DFT results

MgP$_{4}$O$_{8}$ [#2] was studied in r2SCAN meta-GGA, where its ΔE$_{f}$ equals -1.51 eV atom⁻¹.